TiNb$_{2}$Pd (space group F$\bar{4}$3m, no. 216) by r2SCAN meta-GGA => CIE 1976 lightness 89, CIE a* -2, CIE b* 6, colour coordinate C* (CIELAB) 6
DyK<sub>3</sub>Pr<sub>2</sub>Te<sub>6</sub> (space group #12) by r2SCAN+rVV10 => number of 3p electrons per potassium atom in filled states 6.0, K 3p-band center vs. VBM (occupied states) -13.66 eV, number of 5d electrons per praseodymium atom in filled states 1.9, number of 5d electrons per dysprosium atom in filled states 1.8, number of 5s electrons per tellurium atom in filled states 1.7, Te 5s-band center vs. VBM (occupied states) -9.99 eV
Y$_{4}$PdAu$_{3}$ (space group Pmm2, no. 25) by r2SCAN meta-GGA => ħω_p 3.75 eV, rms band velocity at the Fermi level 4.43 ×10⁵ m/s, product of electrical resistivity ρ and carrier mean free path λ 16.7 ×10⁻¹⁶ Ω m², ω$_{p}$,min 2.83 eV, largest principal plasma frequency 4.23 eV, ρλ along the most favorable axis 13.2 ×10⁻¹⁶ Ω m²
(H3O)Ag(HSO4)2 (space group P21/c) by r2SCAN+rVV10 => bulk modulus K 33 GPa
Mg$_{3}$Co$_{2}$P$_{2}$ (space group Cmcm, no. 63) by r2SCAN meta-GGA => ε′(633 nm) 1.0, ε$_{2}$ at 633 nm 13
dysprosium hexacyanocobaltate (space group P6$_{3}$/mmc, no. 194) by r2SCAN meta-GGA => number of 2p electrons per nitrogen atom in filled states 3.6, N 2p-band center vs. VBM (occupied states) -2.28 eV
CaPt$_{3}$Ga$_{4}$ (space group P4/mmm, no. 123) by r2SCAN meta-GGA => electric field gradient V$_{zz}$ at Ca 3.10 ×10²¹ V/m², electric field gradient asymmetry η at the calcium nucleus 0.00, Ca quadrupolar coupling constant C$_{Q}$ (absolute value) 3.06 MHz, highest-frequency Ca NQR line 0.655 MHz, electric field gradient V$_{zz}$ at Ga 1.13 ×10²¹ V/m², electric field gradient asymmetry η at the gallium nucleus 0.12
bismuth antimonate (space group P2$_{1}$/c, no. 14) by r2SCAN meta-GGA => convex hull distance ΔE$_{hull}$ 89 meV per atom, cohesive energy (E$_{coh}$) 4.13 eV per atom, volumetric mass density 7.93 g/cm3, formation energy with SOC -1.331 eV per atom